Within LAK on r²SCAN geometries, an In atom (bonded to 5 O; 3.12 Å from the defect) at an O vacancy (charge +2; the missing O was bonded to 2 In and 2 Zn; nearest metals Zn at 2.3 Å, Zn at 3.1 Å, In at 3.1 Å and In at 3.2 Å) in reduced-density amorphous InGaZnO₄ (ρ = 5.24 g cm⁻³) (remark: such values missed their lab check, which had only other elements; a learned potential made the glass) is found to have an indium-115 quadrupolar coupling C_Q of -278 MHz.
Within RPBE//rev-vdW-DF2, the reaction Ru(cyclo[CH2CHCHCHCHCH])* → Ru* + cyclo[CH2CHCHCHCHCH]* on Ru/Si-terminated CsCl-type RuSi(110) (remark: this method puts whole depositions too far uphill) is found to have a ΔE of reaction with adsorbates at infinite separation of 1.60 eV.
Within GGA-PBEsol, hcp Ru (202̄7)[12̄10] symmetric tilt grain boundary (remark: the same calculation in r2SCAN missed its lab check; a lower structure may exist) is found to have a grain-boundary energy, γ_GB of 1.731 J m⁻².
The H-vacancy pair (Hᵢ–v_O) in monoclinic hafnium(IV) oxide (charge +1, on the O site with 3 Hf at 2.04 to 2.14 Å) was studied in r2SCAN meta-GGA (remark: such values missed their lab check; the H fills the vacancy), where its initial-state O 1s BE shift vs. pristine bulk (one atom, 3.6 Å from defect center) equals 0.23 eV, its initial-state O 1s BE shift vs. pristine bulk (one atom, 4.0 Å from defect center) equals 0.36 eV and its initial-state O 1s BE shift vs. pristine bulk (one atom, 4.2 Å from defect center) equals 0.39 eV.
N at the asymmetric 52.2° grain boundary (3 -4 0)/(2 -11 10) (Σ75) in bcc Mo (lowest arrangement found, 2.69 solute atoms per nm²) was studied in r2SCAN meta-GGA (remark: not checked against measurements), where its mean segregation energy per solute atom from the most favorable site in bulk Mo, negative if bound equals -2.05 eV.
The etch step HBr(g) → Br (on 1 Ga) + H (on 1 N) (HBr splitting its H-Br bond, starting over Ga and N) on bare GaN(101̄0) slab (0.99 nm² cell) was studied in r²SCAN+rVV10, where its slab valence band maximum (VBM) including surface states, relative to vacuum, before reaction equals -5.88 eV, its lowest unoccupied level of the slab relative to the vacuum level before reaction equals -3.96 eV and its shift in the cell's outward dipole moment in the adsorbed-product state, referenced to the surface before the step equals -0.23 e Å.
Within r2SCAN meta-GGA, F on Si's site in MoSi2 in I4/mmm (remark: not checked against measurements) is found to have a formation energy relative to the most stable F site in the extreme Mo-rich limit, where a native defect has zero formation energy of 0.00 eV, a formation energy relative to the most stable F site in the extreme Si-rich limit, where a native defect has zero formation energy of 3.79 eV and an E_f − E_f,min for F sites at mid-range chemical potentials of 0.00 eV.
Within r²SCAN-D4//ωB97X-D3(BJ), the electron-attachment-induced cleavage of vapor-phase CH₂FCH₂ into neutral CH₂FCH and the atomic hydrogen anion (parent molecule: 2-fluoroethyl radical) (remark: not checked against measurements; a ground state's spin is unsure) is found to have a 0 K thermochemical threshold energy of 3.83 eV.
The reaction 1/2 I2(g) → I(surface) on initially bare Al(110), after adsorbing 6.7 I per nm² (0.90 nm² cell) was studied in rev-vdW-DF2//r²SCAN+rVV10 (remark: r2SCAN+rVV10 missed its lab check), where its mean energy of reaction for building up this coverage from zero equals -1.48 eV and its avg. reaction energy, initial coverage 4.4 nm⁻², final coverage as stated equals -1.23 eV.
wurtzite GaN doped with 33.3% Sc on the cation sites, with the dopants aligned in continuous columns along the c axis (stress-free, Ga32Sc16N48 cell, single domain) was studied in r2SCAN meta-GGA (remark: not checked against measurements), where its 33 component of the piezoelectric stress tensor e equals 1.50 C/m2, its 31 component of the piezoelectric stress tensor e equals -0.48 C/m2, its 15 component of the piezoelectric stress tensor e equals -0.26 C/m2 and its piezoelectric stress constant e31,f of a clamped thin film equals -1.19 C/m2.
gaseous WF6⁻ (doublet, anion of: tungsten hexafluoride) was studied in ωB97X-D3(BJ), where its Hirshfeld charge on W equals 0.68 e, its lowest Hirshfeld partial charge on any F atom equals -0.29 e, its most positive F net atomic charge by Hirshfeld partitioning equals -0.27 e, its net Hirshfeld spin population at the W site equals 0.78, its lowest Hirshfeld atomic spin density among the F atoms equals 0.03 and its maximum Hirshfeld net spin (α − β) at any one fluorine centre equals 0.05.
The band of the O-H stretch of weakly hydrogen-bonded OH bonded to Si (the higher in wavenumber of 2 such; 2 modes per cell) at the reacting site after the step O-H* + HfBr4 → O-HfBr3* + HBr on α-cristobalite SiO₂(101) surface with 4.9 single silanol groups per nm² (1.6 nm² cell) was studied in r²SCAN+rVV10 (remark: such values missed their lab check in r2SCAN+rVV10; the product may have lower forms; rough for a hydrogen-bonded group), where its Morse-corrected vibrational frequency equals 3575 cm-1.